DFT results

(0001)-oriented Ru with a (2×2) superstructure of hcp-bound O (one O per four surface Ru atoms), HfCl4 adsorbed on a full inhibitor layer of (dimethylamino)trimethylsilane (bound by SiMe3(NMe2) → SiC3H9* + C2H6N*; 1.1 per nm²), less one molecule per cell,, A = 1.76 nm² per cell | transition-state theory on rev-vdW-DF2//r²SCAN+rVV10 (remark: not checked against measurements; with estimated vibrations) | Arrhenius activation energy of molecular desorption (250 °C) 2.44 eV | log10 of the rate constant of molecular desorption in s⁻¹ (150 °C) -11.8 | log10 of the rate constant of molecular desorption in s⁻¹ (250 °C) -6.3 | log10 of the rate constant of molecular desorption in s⁻¹ (350 °C) -2.5
amorphous Si3N4 with 4.3 NH2 and 4.3 NH per nm², reaction [C2H3O2]* + MoCp2H2 → H* + [C2H3O2]MoH(C5H5)2 (MoCp2H2 = bis(cyclopentadienyl)dihydridomolybdenum) at a full inhibitor layer of acetic acid (bound by AcOH + NH2* → C2H3O2* + NH3; 4.3 per nm²), 1.16 nm² cell, gas at 10 Pa | transition-state theory on optB88-vdW//r²SCAN+rVV10 (remark: not checked against measurements; its edge-sharing tetrahedra may be unusually reactive; one patch of a glass that a learned potential made; the slab has a lower form; with estimated vibrations) | log10 of the net rate per site in s⁻¹, ignoring competing reactions (150 °C) -27.5 | log10 of the net rate per site in s⁻¹, ignoring competing reactions (250 °C) -22.5 | log10 of the net rate per site in s⁻¹, ignoring competing reactions (350 °C) -19.2
methylated a-SiO2 representing SiOCH, with surface densities of 2.8 nm⁻² for Si-CH3 and 1.4 nm⁻² for OH, bis(cyclopentadienyl)nickel adsorbed, 1.45 nm² surface unit cell, gas-phase pressure of 10 Pa | transition-state theory on rev-vdW-DF2//r²SCAN+rVV10 (remark: not checked against measurements; one patch of a glass that a learned potential made; the slab may have a lower form) | log10 of the equilibrium fractional coverage by the intact molecule, ignoring reactions (250 °C) -8.0
bare (111) face of copper, (cyclopentadienyl)trimethoxohafnium adsorbed on a full inhibitor layer of butanethiol (bound by BuSH → C4H9S* + ½ H2; 6.1 per nm²), less one molecule per cell,, A = 1.48 nm² per cell | rev-vdW-DF2//r²SCAN+rVV10 (remark: not checked against measurements) | molecular adsorption energy (negative if bound) -0.67 eV
clean c-TaN(100), distorted, 3-hexyne adsorbed, A = 1.54 nm² per cell | transition-state theory on rev-vdW-DF2//r²SCAN+rVV10 (remark: not checked against measurements; a structure isn't fully relaxed; its electronic state is in doubt; the ideal slab's distortion is peculiar to this cell) | Arrhenius activation energy of molecular desorption (250 °C) 2.01 eV | log10 of the rate constant of molecular desorption in s⁻¹ (150 °C) -5.8 | log10 of the rate constant of molecular desorption in s⁻¹ (250 °C) -1.2 | log10 of the rate constant of molecular desorption in s⁻¹ (350 °C) 1.9 | log10 of the rate constant of molecular desorption in s⁻¹ (450 °C) 4.1
bare (110) face of molybdenum, reaction MoO2Cl2 → MoO2Cl* + Cl* at a full inhibitor layer of phenylphosphonic acid (bound by PhPO3H2 → PC6H6O3* + ½ H2; 2.0 per nm²), A = 1.54 nm² per cell | r²SCAN+rVV10 (remark: not checked against measurements; an unconfirmed saddle; other bonds change too) | transition-state energy (relative to the separated reactants) -1.70 eV | activation barrier (from the adsorbed state) 0.92 eV
bare Pt(111), reaction [C2H3O2]* + Hf(NMe2)4 → NMe2* + [C2H3O2]Hf(NMe2)3* (Hf(NMe2)4 = tetrakis(dimethylamido)hafnium) at a full inhibitor layer of acetic acid (bound by AcOH → C2H3O2* + ½ H2; 7.2 per nm²), 1.67 nm² cell, gas at 10 Pa | transition-state theory on r²SCAN+rVV10 (remark: not checked against measurements; a structure isn't fully relaxed; from a constrained structure, not a true saddle; the final products' energy is unknown; with estimated vibrations) | log10 of the net rate per site in s⁻¹, ignoring competing reactions (150 °C) -37.6 | log10 of the net rate per site in s⁻¹, ignoring competing reactions (250 °C) -31.6 | log10 of the net rate per site in s⁻¹, ignoring competing reactions (350 °C) -27.5
Si(100)-(2×1), with one OH and one H on each dimer, and every OH on the same side of the row, reaction O-[C3H9Si]* + MoCl5 → O-MoCl4* + [C3H9Si]Cl at a full inhibitor layer of (dimethylamino)trimethylsilane (bound by SiMe3(NMe2) + H* → SiC3H9* + C2H7N; 3.4 per nm²), 1.18 nm² cell, gas at 10 Pa | transition-state theory on rev-vdW-DF2//r²SCAN+rVV10 (remark: not checked against measurements; an electron may have moved between the precursor and the surface; from a constrained structure, not a true saddle; the final products' energy is unknown; with estimated vibrations) | log10 of the net rate per site in s⁻¹, ignoring competing reactions (250 °C) -38.8 | log10 of the net rate per site in s⁻¹, ignoring competing reactions (400 °C) -30.2 | log10 of the net rate per site in s⁻¹, ignoring competing reactions (550 °C) -24.7